[HSE06] Ti adatom defect in free-standing monolayer GaS (remark: such sites, shapes and spins missed their lab check): height of the Ti atom above the sheet's outer atomic plane (charge +1) = 1.47 Å, Bader charge of the Ti atom (charge +1) = 1.06 e, net spin moment (charge 0) = 0.0 μB, distance from the Ti atom to its nearest neighbour, S (charge 0) = 2.17 Å, Bader charge of the Ti atom (charge 0) = 1.39 e, net spin moment (charge -1) = 1 μB